Calculated properties

Sr4SO3 (space group Pm-3m) | GGA-PBEsol | elastic Debye temperature: 402.4 K
TaVN2 (space group P-6m2, No. 187) | r²SCAN | elastic Debye temperature: 680.0 K
AgCuTi (space group P3m1, No. 156) | r²SCAN | elastic Debye temperature: 245.2 K
VGeSi (space group I4mm, No. 107) | GGA-PBEsol | elastic Debye temperature: 623.2 K
NiCuAl (space group P3m1) | r²SCAN | elastic Debye temperature: 430.6 K
BaMgS2 (space group P4/mmm, No. 123) | GGA-PBEsol | elastic Debye temperature: 323.8 K
PtAl (space group Pnma, No. 62) | GGA-PBEsol | elastic Debye temperature: 301.7 K
hexagonal NiSe | GGA-PBEsol | elastic Debye temperature: 274.5 K
KInSe2 (space group I4/mcm, No. 140) | DFT-LDA | elastic Debye temperature: 203.8 K
TiTaAl2 (space group P4/mmm) | r²SCAN | elastic Debye temperature: 436.1 K
RhNiAl2 (space group P4/mmm, No. 123) | GGA-PBE | elastic Debye temperature: 473.4 K
Rb3AgBr4 (space group Pm-3m, No. 221) | GGA-PBE | elastic Debye temperature: 133.8 K